Task: estimate the HISS result for a film with its surfaces parallel to the (110) planes of Ta3W (about 9 Å thick).
Answer: WF 5.0 eV

Q: What does AM05 give for the (10-10) surface of LaPdAg2In4 (R-3m) (6.7 Å film)?
A: The WF is 3.7 eV.

Q: What does MACE-MPA-0 (machine-learned potential) give for Pb2CdS2Se (P1, no. 1)?
A: The incompressibility is 23 GPa.

Q: What does DFT-r2SCAN give for the ZrCd (101) surface (P4/nmm, no. 129) (8.7 Å film)?
A: The WF is 3.6 eV.

Task: estimate the DFT-r2SCAN result for the (11-20) surface of CdZn4S2Se3 (R3m) (6.0 Å film).
Answer: surface energy 0.5 J/m^2

Task: estimate the HSEsol result for the Ca2B2SiO7 (100) surface (P-42_1m, no. 113) (7.1 Å film).
Answer: valence band maximum below the vacuum level 7.0 eV

Q: What does DFT-r2SCAN give for a neutral Co vacancy in TlCoCl3 (P6_3/mmc, no. 194) (30-atom cell)?
A: The net μ_spin per cell is 17 μ_B and the maximum spin magnetic moment on a single atom is 2.772 μ_B.

Task: estimate the DFT-HSE06 result for the SrInP (110) surface (P4/nmm, no. 129) (9.1 Å film).
Answer: WF 3.9 eV